First-principles data

compound  case  method  remark  result
amorphous SiO2 surface bearing 4.1 Si-CH3 groups per square nanometer  etch step (*O)3Si(CH3) + HF(g) + H2O(g) → (*O)2SiF(CH3) + *OH + H2O(g) (HF breaking the Si-O back bond, with H2O as the proton's relay), scission of the 1.66 Å bond at the Si with starting bonds Si-O 1.61, 1.64, 1.66 Å and Si-C 1.84 Å, in-plane cell area 1.45 nm²  HSE06-D3(BJ)//r2SCAN+rVV10 with a ωB97M-V cluster correction  not checked against measurements; a better way to the gas may need less; may include the release of crowding strain; one patch of a glass that a learned potential made; one site of one small amorphous model  E_des of the gaseous product 0.62 eV
otherwise clean Si(001)-2×1, calculated in a cell of four dimers  reaction H* + H* → H2(g) (recombinative desorption) at neighbouring atoms of two dimers in one row (Si-H and Si-H), 1.18 nm² simulation cell  RPBE//r2SCAN+rVV10  not checked against measurements; a bare dimer is flat rather than buckled in some state; a state with two lone dangling bonds may have a lower, spin-polarized form; includes a rearrangement after desorption; its electronic state is in doubt  desorption energy of the volatile product -0.53 eV
Cl-covered Ru(0001) (6.0 Cl atoms per nm² on the terrace)  etch step *RuO3 + *Cl → RuO3Cl(g) (the Ru is an adatom, and takes Cl from the terrace), in-plane supercell area: 1.01 nm2  RPBE//r2SCAN+rVV10  not checked against measurements; the open-shell product is less sure; the product is barely a minimum  energy to desorb the gaseous product 2.16 eV
β-Si3N4(0001), surface coverage 6.0 NH2 nm⁻² and 6.0 NH nm⁻²  reaction N-H* + Ir(acac)3 → N-Ir(acac)2* + Hacac (first ligand exchange), 1.50 nm² simulation cell  RPBE//r2SCAN+rVV10  not checked against measurements  desorption energy of the volatile product -0.67 eV
(001)-oriented silicon with an otherwise bare 2×1 surface and rebonded SB step edges  reaction CH3* + H* → CH4(g) (recombinative desorption) at the two atoms of the upper terrace's last dimer (Si-CH3 and Ge-H), 4.73 nm² simulation cell  RPBE//r2SCAN+rVV10  not checked against measurements; a structure isn't fully relaxed; its electronic state is in doubt; other bonds change too; the steps were kept buckled, though a level form with spins is lower in some methods  desorption energy of the volatile product -0.34 eV
hydroxylated monoclinic HfO2(-111), with 2.3 terminal OH and 2.3 bridging OH per nm²  reaction O-H* + (O)2Hf(NMe2)2* → (O)3Hf(NMe2)* + HNMe2 (later ligand exchange; following O-H* + Hf(NMe2)4 → O-Hf(NMe2)3* + HNMe2 and then O-H* + O-Hf(NMe2)3* → (O)2Hf(NMe2)2* + HNMe2; the grafted Hf is bonded to four O of the surface), 1.31 nm² cell  RPBE//r2SCAN+rVV10  not checked against measurements; may be largely strain  desorption energy of the volatile product 1.01 eV
Mo(110) with 3.6 Cl per nm² on its terrace  etch step *MoCl4 + *Cl → MoCl5(g) (the Mo is an adatom, and takes Cl from the terrace), 1.12 nm² cell  rev-vdW-DF2//r2SCAN+rVV10  not checked against measurements; a structure isn't fully relaxed; its electronic state is in doubt; the open-shell product is less sure  energy to desorb the gaseous product from its lowest-energy adsorbed form found 6.19 eV
Cl-covered W(110) (0.9 Cl atoms per nm² on the terrace)  etch step *WCl3 + *Cl → WCl4(g) (the W is an adatom, and takes Cl from the terrace), in-plane supercell area: 1.13 nm2  r2SCAN+rVV10  not checked against measurements; a structure isn't fully relaxed; the open-shell product is less sure  energy to desorb the gaseous product from its lowest-energy adsorbed form found 5.56 eV